* CaZnW2O8 [I-4]: DFT-r2SCAN (remark: doubtful: the cell and its end members may not have kept one structure) energy of mixing from CaWO4 and ZnWO4 in the I41/a structure 32.58 meV/atom